r²SCAN gives ZrNiCu₄ [F4̄3m] an energy of formation of -0.16 eV/atom.
r²SCAN gives Mg2PdZn3 [R-3m] an energy of formation of -0.41 eV/atom.
r²SCAN predicts that TaRuBe [P6̄2m] has an energy of formation of -0.55 eV/atom.
r²SCAN+U predicts that NaCu₄O(PO₄)₂Cl [P2₁/c] has an energy of formation of -1.70 eV/atom.
r²SCAN gives Co₂Rh₅Pt₅ [C2/m] an energy of formation of -0.06 eV/atom.
r²SCAN predicts that Y₂Co₂Sn [Cmmm] has an energy of formation of -0.41 eV/atom.
r²SCAN gives La₂CuAs₃O [Pnma] an energy of formation of -1.66 eV/atom.
r²SCAN predicts that Y₂Ni₂Pt [Immm] has an energy of formation of -0.68 eV/atom.
r²SCAN predicts that Ag₆AlSn [P4/mmm] has an energy of formation of 0.02 eV/atom.
r²SCAN+rVV10 predicts that PrAcS3 [Pnma] has an energy of formation of -2.49 eV/atom.
r²SCAN+rVV10 predicts that AgScSn₂Te₄ [P2/m] has an energy of formation of -0.54 eV/atom.
r²SCAN gives Li₃Cr₂PuS₆ [C2/m] an energy of formation of -1.46 eV/atom.